formula & symmetry & theory & density of states at the Fermi energy including spin-orbit interaction [per eV per atom] \\
\hline
Ni4InSn6 & I-42m & r2SCAN & 0.53 \\